Computed values

## Ge1 Hf2 [I4/mcm, #140], point defect Au_Ge, site fraction 1/8
PBEsol results
near-Fermi-level density of states (DOS, window half-width ≈ 0.4 eV): 0.622 states/eV per atom

## Cr1 Ir1 Ti2 [P4/mmm, #123], point defect Mn_Cr, doped with 12.5% manganese
mBEEF results
near-Fermi-level density of states (DOS, window half-width ≈ 0.4 eV): 0.578 states/eV per atom
spin polarization near EF: -64.83 %
maximum local spin moment: 1.640 Bohr magnetons

## NbPt2S3Te3 [Cm]
HSE06 results
near-Fermi-level density of states (DOS, window half-width ≈ 0.4 eV): 0.315 states/eV per atom

## Cu3Au-type Ni₃In, point defect Mn_Ni, doped with 8.33% manganese
HISS results
near-Fermi-level density of states (DOS, window half-width ≈ 0.4 eV): 0.358 states/eV per atom
spin polarization near EF: -23.04 %
net spin magnetisation per cell: 8.472 Bohr magnetons
maximum local spin moment: 4.220 Bohr magnetons

## As1 C2 P1 Ti4 [P6̄m2, #187], point defect C_As⁰, 32 atoms/cell
r2SCAN results
near-Fermi-level density of states (DOS, window half-width ≈ 0.4 eV): 0.511 states/eV per atom

## TiFe4Zn [F-43m], Ga substituting for Zn, 1 in 4
r2SCAN+rVV10 results
remark: doubtful
near-Fermi-level density of states (DOS, window half-width ≈ 0.4 eV): 0.752 states/eV per atom
spin polarization near EF: -35.73 %
net spin magnetisation per cell: 28.72 Bohr magnetons
maximum local spin moment: 2.332 Bohr magnetons

## Ir3 Mo2 Pt1 W2 [Pmm2, #25]
SCAN+rVV10 results
near-Fermi-level density of states (DOS, window half-width ≈ 0.4 eV): 0.527 states/eV per atom

## Ca2MgNi4Sb3 [P-4m2], neutral Ni-on-Sb antisite (4-fold site), 30-atom cell
PBEsol results
near-Fermi-level density of states (DOS, window half-width ≈ 0.4 eV): 0.664 states/eV per atom